DFT (r2SCAN) gives YIr3Al2 in P6/mmm a perceptual lightness L* of 82, an a* coordinate in CIELAB color space of -4, a CIE b* of 2 and a CIE 1976 a,b chroma of 4.
DFT (r2SCAN) predicts that V2MnCoIr2Al2 in P-4m2 has a nearest-neighbour bond length d(Co–Al) of 2.54 Å, a nearest-neighbour bond length d(Ir–Al) of 2.54 Å, a nearest-neighbour bond length d(V–Ir) of 2.56 Å and a nearest-neighbour bond length d(V–Mn) of 2.56 Å.
r2SCAN+SOC gives ZrNbO4F in P222_1 a SOC-induced valence-band spin splitting of 0.00 meV, a conduction-electron spin splitting of 0.00 meV and a conduction-band spin-splitting constant α of 0.07 eV Å.
DFT (r2SCAN) predicts that YbPuGe2O7 in C2 has an E_form of -2.64 eV/atom.
DFT (r2SCAN) gives BaRhZnIn in R3m a single-crystal elastic constant C11 of 83.0 GPa, a single-crystal elastic constant C12 of 53.6 GPa, a single-crystal elastic constant C13 of 36.9 GPa, a single-crystal elastic constant C33 of 60.4 GPa, a single-crystal elastic constant C44 of 14.5 GPa and a single-crystal elastic constant C14 of -2.9 GPa.
DFT (r2SCAN) gives Sc4Ga2O in I4/mmm a density of states at the Fermi level of 0.21 per eV per atom.
DFT (r2SCAN) gives Cr2Rh3Pt3 in Pmmm a mean Bader effective charge QB of Cr of 1.12 e, a mean Bader effective charge QB of Rh of -0.17 e and a mean Bader effective charge QB of Pt of -0.57 e.
r2SCAN+rVV10 gives barium tellurite in P2_1/c an average electron effective mass of 3.40 m_e.
DFT (r2SCAN) gives La6Zn5Ga in Cmmm an unscreened Drude plasma frequency ħω_p of 3.54 eV, a lowest of the three principal unscreened plasma energies of 3.39 eV, an energy of the lowest plasmon mode of 11.84 eV, a −ε1/ε2 at 633 nm of 0.21, a solar-weighted absorptance of an optically thick sample of 37 % and a fraction of daylight transmitted by a 10-nm-thick film of 21 %.
DFT (r2SCAN) predicts that La2CuAu3Al4 in P-4m2 has an interband part of Im ε(ω) at a photon energy of 3 eV of 7.4 and an interband part of Im ε(ω) at a photon energy of 5 eV of 8.9.
DFT (r2SCAN) gives CaLa2Ag2 in P4/mbm an atomic volume of 30.3 Å³ per atom.
r2SCAN+rVV10 gives Rb2Ag2PuS4 in C2/m an E_form of -1.23 eV/atom.